DFT results

Formula, Symmetry, System, Theory, Remark, Result
ordered Hf0.5Zr0.5Au, P4mm, -, HSE, -, bulk modulus B 144 GPa
BaTiPt, P4/nmm, "Ni replacing Pt, 1 in 8", DFT-LDA, doubtful: it includes the strain energy of another functional's geometry, substitution energy 2.0 eV
BaAgIn6, P4/mmm, "Pt replacing Ag, 1 in 4", r2SCAN+D3(BJ)-ATM, -, density of states N(E) averaged over approximately EF ± 0.4 eV 0.323 states/eV per atom
RuGeSi, P4/nmm, "(001) surface, 21.5 Å film", mBEEF, -, work function Φ 5.0 eV
Rb2LiCrI6, P-3m1, "(10-10) surface plane, 20.5 Å film", r2SCAN+rVV10, doubtful: it includes the strain energy of another functional's geometry, specific surface energy 0.1 J/m²
ZrCuGa, F-43m, "(110) surface plane, 12.5 Å film", r²SCAN, -, specific surface energy 2.1 J/m²
In3Ga3PAs5, P1, -, SevenNet-0 (machine-learned potential), -, formation enthalpy -0.3 eV per atom
Ba3Sb2P, P-62m, "neutral vacancy on the P sublattice, 36-atom cell", GGA-PBEsol, "doubtful: the moment doesn't fit the electron count, so bands are partly filled on this k-mesh", total magnetization of the cell 0.744 μ_B; maximum local spin moment 0.024 μ_B